Within DFT (LDA), layered hexagonal (held flat) AlN with compensating vacancies on 2.08% of the cation sites and compensating vacancies on 2.08% of the N sites (stress-free, Al47N47 cell) (remark: not checked against measurements) is found to have an energy relative to the wurtzite phase of 132.5 meV per formula unit. zinc blende GaN with Ca on 4.17% of the cation sites and Nb on 2.08% of the cation sites (stress-free, one quasi-random Ga45Ca2NbN48 cell) was studied in DFT (r2SCAN) (remark: not checked against measurements), where its energy relative to the wurtzite phase equals 31.3 meV per formula unit. layered hexagonal (held flat) AlN with In on 16.7% of the cation sites, with the dopants filling adjacent basal planes in turn (stress-free, Al40In8N48 cell) was studied in DFT (r2SCAN) (remark: not checked against measurements), where its energy relative to the wurtzite phase equals 331.5 meV per formula unit. rock salt Ga0.75Sc0.25N with O on 12.5% of the anion sites and compensating vacancies on 4.17% of the cation sites (stress-free, one quasi-random Ga34Sc12N42O6 cell) was studied in DFT (r2SCAN) (remark: the same calculation in r2SCAN+rVV10 missed its lab check), where its energy relative to the wurtzite phase equals 437.2 meV per formula unit. ZB Al0.83Sc0.17N with O at 6.25% of the anion sites and charge-balancing vacancies at 2.08% of the cation sites (cell and ions relaxed to zero stress, single Al39Sc8N45O3 SQS cell) was studied in DFT-PBEsol (remark: not checked against measurements), where its energy relative to the wurtzite phase equals 67.7 meV per formula unit. rocksalt-structured Al0.75Sc0.25N with substitutional Si (12.5% of cation sites) and charge-compensating cation vacancies (4.17% of cation sites) (cell and ions relaxed to zero stress, single Al28Sc12Si6N48 SQS cell) was studied in r2SCAN+rVV10 (remark: this method missed its lab check), where its energy relative to the wurtzite phase equals 197.6 meV per formula unit. layered hexagonal (held flat) Ga0.75Sc0.25N with compensating vacancies on 2.08% of the cation sites and compensating vacancies on 2.08% of the N sites (cell and ions relaxed to zero stress, single Ga35Sc12N47 SQS cell) was studied in DFT-PBEsol (remark: not checked against measurements), where its energy relative to the wurtzite phase equals 227.6 meV per formula unit. Within HSE06 on r2SCAN+rVV10 geometries, h-BN-like AlN with 33.3% Lu substitution on the cation sublattice, layers constrained to be planar (cell and ions relaxed to zero stress, single Al32Lu16N48 SQS cell) (remark: not checked against measurements) is found to have an energy relative to the wurtzite phase of 171.9 meV per formula unit. Within DFT (r2SCAN), Al0.67Sc0.33N in the zinc blende structure with calcium occupying 12.5% of the cation sites and compensating vacancies at 4.17% of the nitrogen sites (cell and ions relaxed to zero stress, single Al26Sc16Ca6N46 SQS cell) (remark: not checked against measurements) is found to have an energy relative to the wurtzite phase of 151.1 meV per formula unit. cubic zinc-blende Al0.83Sc0.17N with 12.5% of the cations substituted by In (cell and ions relaxed to zero stress, single Al34Sc8In6N48 SQS cell) was studied in DFT (LDA) (remark: not checked against measurements), where its energy relative to the wurtzite phase equals 58.5 meV per formula unit. Within r2SCAN+rVV10, sphalerite-type AlN with B and Y occupying 12.5% and 12.5% of the cation sublattice, respectively (cell and ions relaxed to zero stress, single Al36B6Y6N48 SQS cell) (remark: not checked against measurements) is found to have an energy relative to the wurtzite phase of 48.7 meV per formula unit. rock salt AlN with Ca on 8.33% of the cation sites and O on 8.33% of the anion sites (stress-free, one quasi-random Al44Ca4N44O4 cell) was studied in DFT (LDA) (remark: the same calculation in r2SCAN+rVV10 missed its lab check), where its energy relative to the wurtzite phase equals 204.2 meV per formula unit. GaN in the zinc blende structure with magnesium occupying 12.5% of the cation sites and compensating vacancies at 4.17% of the nitrogen sites (cell and ions relaxed to zero stress, single Ga42Mg6N46 SQS cell) was studied in HSE06 on r2SCAN+rVV10 geometries (remark: not checked against measurements), where its energy relative to the wurtzite phase equals 35.1 meV per formula unit. layered hexagonal (held flat) AlN with Ca on 16.7% of the cation sites and Ta on 8.33% of the cation sites (stress-free, one quasi-random Al36Ca8Ta4N48 cell) was studied in HSE06 on r2SCAN+rVV10 geometries (remark: not checked against measurements), where its energy relative to the wurtzite phase equals 204.0 meV per formula unit. Within DFT (LDA), h-BN-like AlN with 16.7% Y substitution on the cation sublattice, layers constrained to be planar (cell and ions relaxed to zero stress, single Al40Y8N48 SQS cell) (remark: not checked against measurements) is found to have an energy relative to the wurtzite phase of 192.0 meV per formula unit. B3 (zinc blende) GaN substitutionally doped with 2.08 cation% Be and 2.08 anion% O (cell and ions relaxed to zero stress, single Ga47BeN47O SQS cell) was studied in DFT (r2SCAN) (remark: not checked against measurements), where its energy relative to the wurtzite phase equals 13.8 meV per formula unit. Within DFT-PBEsol, h-BN-like AlN with 25% Gd substitution on the cation sublattice, layers constrained to be planar (cell and ions relaxed to zero stress, single Al36Gd12N48 SQS cell) (remark: not checked against measurements) is found to have an energy relative to the wurtzite phase of 230.5 meV per formula unit. Within HSE06 on r2SCAN+rVV10 geometries, zinc blende GaN with Y on 8.33% of the cation sites (stress-free, one quasi-random Ga44Y4N48 cell) (remark: not checked against measurements) is found to have an energy relative to the wurtzite phase of 31.7 meV per formula unit. Within DFT-PBEsol, cubic zinc-blende Ga0.75Sc0.25N with 16.7% of the cations substituted by In (cell and ions relaxed to zero stress, single Ga28Sc12In8N48 SQS cell) (remark: not checked against measurements) is found to have an energy relative to the wurtzite phase of 41.5 meV per formula unit. layered hexagonal Al0.75Sc0.25N (layers constrained to be planar) doped with 12.5% Be on the cation sublattice and charge-compensated by 4.17% vacancies on the N sublattice (cell and ions relaxed to zero stress, single Al30Sc12Be6N46 SQS cell) was studied in r2SCAN+rVV10 (remark: not checked against measurements), where its energy relative to the wurtzite phase equals 98.7 meV per formula unit. Within r2SCAN+rVV10, Al0.67Sc0.33N in the zinc blende structure with magnesium occupying 12.5% of the cation sites and compensating vacancies at 4.17% of the nitrogen sites (cell and ions relaxed to zero stress, single Al26Sc16Mg6N46 SQS cell) (remark: not checked against measurements) is found to have an energy relative to the wurtzite phase of 131.1 meV per formula unit. Y-doped AlN in the planar-constrained layered hexagonal phase (8.33% overall cation substitution, dopants only in every other (0001) plane) (unstrained Al44Y4N48 supercell) was studied in DFT (r2SCAN) (remark: not checked against measurements), where its energy relative to the wurtzite phase equals 263.2 meV per formula unit. Sc-doped rocksalt AlN with 25% of the cation sites substituted (cell and ions relaxed to zero stress, single Al36Sc12N48 SQS cell) was studied in DFT (LDA) (remark: the same calculation in r2SCAN+rVV10 missed its lab check), where its energy relative to the wurtzite phase equals 53.4 meV per formula unit. Within DFT (r2SCAN), Lu-doped rocksalt AlN with 4.17% of the cation sites substituted (cell and ions relaxed to zero stress, single Al46Lu2N48 SQS cell) (remark: the same calculation in r2SCAN+rVV10 missed its lab check) is found to have an energy relative to the wurtzite phase of 354.5 meV per formula unit. B-doped rocksalt Al0.75Sc0.25N with 2.08% of the cation sites substituted (cell and ions relaxed to zero stress, single Al35Sc12BN48 SQS cell) was studied in DFT-PBEsol (remark: the same calculation in r2SCAN+rVV10 missed its lab check), where its energy relative to the wurtzite phase equals 87.9 meV per formula unit. B3-type Al0.67Sc0.33N:Hf with cation-site occupancies of 18.8% Hf and 6.25% compensating vacancies (cell and ions relaxed to zero stress, single Al20Sc16Hf9N48 SQS cell) was studied in HSE06 on r2SCAN+rVV10 geometries (remark: not checked against measurements), where its energy relative to the wurtzite phase equals 207.4 meV per formula unit. layered hexagonal Al0.75Sc0.25N (layers constrained to be planar) doped with 12.5% Mg on the cation sublattice and charge-compensated by 4.17% vacancies on the N sublattice (cell and ions relaxed to zero stress, single Al30Sc12Mg6N46 SQS cell) was studied in DFT (LDA) (remark: not checked against measurements), where its energy relative to the wurtzite phase equals 5.2 meV per formula unit. Within DFT (r2SCAN), Al0.67Sc0.33N:Ca,O (rock salt, Ca cation fraction 4.17%, O anion fraction 4.17%) (cell and ions relaxed to zero stress, single Al30Sc16Ca2N46O2 SQS cell) (remark: the same calculation in r2SCAN+rVV10 missed its lab check) is found to have an energy relative to the wurtzite phase of 175.3 meV per formula unit. rs-GaN with 2.08 cation% Li and 4.17 cation% Zr (cell and ions relaxed to zero stress, single Ga45Zr2LiN48 SQS cell) was studied in HSE06 on r2SCAN+rVV10 geometries (remark: the same calculation in r2SCAN+rVV10 missed its lab check), where its energy relative to the wurtzite phase equals 832.2 meV per formula unit. Within HSE06 on r2SCAN+rVV10 geometries, rocksalt-structured Al0.75Sc0.25N with substitutional Ge (12.5% of cation sites) and charge-compensating cation vacancies (4.17% of cation sites) (cell and ions relaxed to zero stress, single Al28Sc12Ge6N48 SQS cell) (remark: the same calculation in r2SCAN+rVV10 missed its lab check) is found to have an energy relative to the wurtzite phase of 198.7 meV per formula unit. Within DFT (LDA), Er-doped rocksalt GaN with 4.17% of the cation sites substituted (cell and ions relaxed to zero stress, single Ga46Er2N48 SQS cell) (remark: the same calculation in r2SCAN+rVV10 missed its lab check) is found to have an energy relative to the wurtzite phase of 803.3 meV per formula unit. Within DFT (LDA), zinc blende ZnO with Li on 8.33% of the cation sites and In on 8.33% of the cation sites (stress-free, one quasi-random Zn40Li4In4O48 cell) (remark: not checked against measurements) is found to have an energy relative to the wurtzite phase of 5.7 meV per formula unit.